Computed values

HSE06 hybrid DFT predicts that Sr3Ca2Ge2N6 [C2/m] has a calculated Eg (direct) of 3.24 eV.

HSE06 hybrid DFT predicts that cubic ZrOS has a calculated bandgap energy of 3.5 eV.